Simulation summary

We ran MS-B86bl on ordered Cs₀.₇₅Rb₀.₂₅Se₃ (P1) (remark: doubtful: it includes the strain energy of another functional's geometry) and found that its energy of mixing from CsSe3 and RbSe3 in the P-1 structure is 1.063 meV/atom.